PBEsol ΔSCF on r2SCAN+rVV10 geometries predicts that a Si atom (in C4H12NSi; bonded to 2 H and N, and to Si of the surface) of the adsorbed product of the step Si-H* + SiH2(NEt2)2 → Si-SiH2(NEt2)* + HNEt2 on Si(100)-(2×1) with the dangling bond of every dimer atom saturated by one H (coverage 0.85 per nm²) (remark: its lab check passed, but had no case like this; the product may have lower forms) has a core-level Si 2p3/2 binding energy (from the vacuum level of the adsorbate-free surface, calibrated to one measured line) of 104.90 eV and a core-level Si 2p3/2 binding-energy shift (relative to the substrate's own line) of 0.91 eV.

r2SCAN ΔSCF on r2SCAN+rVV10 geometries predicts that a surface Si atom (bonded to 3 O, and to O of the adsorbate; 1.5 Å below the adsorbate-free surface's top heavy atom) beside reacted HCOOH (split into CHO2 (on Si) and H (on O)) on dehydrated amorphous SiO₂ surface exposing strained silicon atoms and bearing 1.4 free OH groups per square nanometer (coverage 0.69 per nm²) (remark: its lab check passed, but had no case like this; one small patch, and a learned potential made the glass; the surface is metastable, as it has a lower form; other products may be lower) has a core-level Si 2p3/2 binding energy (from the vacuum level of the adsorbate-free surface, calibrated to one measured line) of 109.34 eV, a core-level Si 2p3/2 binding-energy shift (relative to the substrate's own line) of 0.53 eV, an initial-state part of the Si 2p3/2 shift (relative to the substrate's own line) of 0.45 eV and a final-state (screening) part of the Si 2p3/2 shift (relative to the substrate's own line) of 0.08 eV.